Calculated properties

With r2SCAN+U, we obtain for SrMnO4 (No. 14) an other spins edge below the valence band top of 1.41 eV and an other spins edge above the conduction band bottom of 1.00 eV.

Calculations on C3H12CuN2O9S (No. 2) with r2SCAN+rVV10 yield an other spins edge below the valence band top of 0.56 eV and an other spins edge above the conduction band bottom of 2.47 eV.

With r2SCAN+rVV10, we obtain for CsKEu2Sb2 (No. 99) an other spins edge below the valence band top of 1.06 eV and an other spins edge above the conduction band bottom of 0.54 eV.

Calculations on NaAgPuBr6 (No. 163) with r2SCAN+U yield an other spins edge below the valence band top of 0.06 eV and an other spins edge above the conduction band bottom of 1.36 eV.

Calculations on Ti3SeBr4Cl3 (No. 143) with r2SCAN+U+rVV10 yield an other spins edge below the valence band top of 1.08 eV and an other spins edge above the conduction band bottom of 0.46 eV.

With r2SCAN+U, we obtain for Ca2YFe4SbO12 (No. 2) an other spins edge below the valence band top of 0.06 eV and an other spins edge above the conduction band bottom of 0.59 eV.

With r2SCAN+U, we obtain for TmCuB5O10 (No. 72) an other spins edge below the valence band top of 0.15 eV and an other spins edge above the conduction band bottom of 3.02 eV.

With r2SCAN+rVV10, we obtain for C22H22CoN4O6 (No. 2) an other spins edge below the valence band top of 0.36 eV and an other spins edge above the conduction band bottom of 0.03 eV.

Calculations on CeOF (No. 129) with r2SCAN+U yield an other spins edge below the valence band top of 3.05 eV and an other spins edge above the conduction band bottom of 0.44 eV.

Calculations on Mn9(PO4)8 (No. 2) with r2SCAN+U yield an other spins edge below the valence band top of 0.50 eV and an other spins edge above the conduction band bottom of 0.64 eV.

With r2SCAN+U, we obtain for CoTi2O2(PO4)2 (No. 14) an other spins edge below the valence band top of 0.18 eV and an other spins edge above the conduction band bottom of 0.02 eV.

Calculations on C14H24FeKN8 (No. 87) with r2SCAN+rVV10 yield an other spins edge below the valence band top of 0.58 eV and an other spins edge above the conduction band bottom of 2.98 eV.

Calculations on FeCr2O4 (No. 141) with r2SCAN+U yield an other spins edge below the valence band top of 1.33 eV and an other spins edge above the conduction band bottom of 0.18 eV.

Calculations on GdLu3S6 (P21/m) with DFT (r2SCAN) yield an other spins edge below the valence band top of 0.01 eV and an other spins edge above the conduction band bottom of 0.19 eV.

Calculations on Sr2La6Cu3IrO16 (No. 12) with r2SCAN+U yield an other spins edge below the valence band top of 0.24 eV and an other spins edge above the conduction band bottom of 0.97 eV.

With r2SCAN+U, we obtain for Rb4CaPu3O12 (Im-3m) an other spins edge below the valence band top of 0.77 eV and an other spins edge above the conduction band bottom of 0.80 eV.

With r2SCAN+U+rVV10, we obtain for Fr2NaVCl6 (Fm-3m) an other spins edge below the valence band top of 0.78 eV and an other spins edge above the conduction band bottom of 1.18 eV.

Calculations on NpV2O6 (C2/m) with r2SCAN+U yield an other spins edge below the valence band top of 1.72 eV and an other spins edge above the conduction band bottom of 0.86 eV.

With DFT (r2SCAN), we obtain for CsEuO2 (No. 194) an other spins edge below the valence band top of 1.30 eV and an other spins edge above the conduction band bottom of 2.19 eV.

With r2SCAN+U, we obtain for CuRuF6 (P-1) an other spins edge below the valence band top of 0.74 eV and an other spins edge above the conduction band bottom of 1.47 eV.

Calculations on BaIn2CrF8 (P-1) with r2SCAN+U yield an other spins edge below the valence band top of 0.48 eV and an other spins edge above the conduction band bottom of 0.03 eV.

With r2SCAN+U, we obtain for Fr2LiMoF6 (No. 225) an other spins edge below the valence band top of 2.47 eV and an other spins edge above the conduction band bottom of 0.07 eV.

With DFT (r2SCAN), we obtain for EuV2O6(IO3) (No. 57) an other spins edge below the valence band top of 0.08 eV and an other spins edge above the conduction band bottom of 2.34 eV.

With DFT (r2SCAN), we obtain for Ba3RhO5 (P4/mbm) an other spins edge below the valence band top of 0.17 eV and an other spins edge above the conduction band bottom of 3.07 eV.